First-principles data

1. complex formed between MoCl5 and Si(NH2)4 in the gas phase before they react to yield Mo(NH2)Cl4 and SiCl(NH2)3, doublet; second reactant: a molecular model of an amino group; surface modeled: silicon nitride: ωB97M-V//ωB97X-D3(BJ) (remark: not checked against measurements) enthalpy relative to the separated reactants at 298 K -112.7 kJ/mol